First-principles data

compound & system & method & remark & result \\
\hline
an SnS-type monolayer of Ge2STe (Ge and S above, Ge and Te below) & relaxed from a polar start & r2SCAN+rVV10 & not checked against measurements; the polarization's branch is taken from another method; another form is lower than the polar one & 2D electric polarization in the plane of the sheet 463 pC/m; Z$_{eff}$ per metal atom over its polar displacement 4.8 e \\
single layer SiGeTe$_2$ of SnS type (upper: Si and Te, lower: Ge and Te) & relaxed from a polar start & HSE06 on r2SCAN+rVV10 geometries & not checked against measurements; another form is lower than the polar one & 2D electric polarization in the plane of the sheet 416 pC/m; electrostatic potential difference (top vacuum minus bottom vacuum) -0.216 V; Z$_{eff}$ per metal atom over its polar displacement 6.6 e \\